First-principles data

We ran PW91 on AlGa₃As₄ (Cm) (remark: doubtful: it includes the strain energy of another functional's geometry) and found that its E_form is -0.40 eV per atom. When a sheet of Hf3ZrS5Se3 (Pm) (1 layer) is calculated with PBE+D3(BJ), the E_form is -1.46 eV per atom. We ran PBEsol on Sn₂LaNaO₆ (I-42m) and found that its E_form is -2.20 eV per atom. We ran LDA on Sn₄Si₃GeO₁₆ (Pmm2) (remark: doubtful: it includes the strain energy of another functional's geometry) and found that its E_form is -2.25 eV per atom.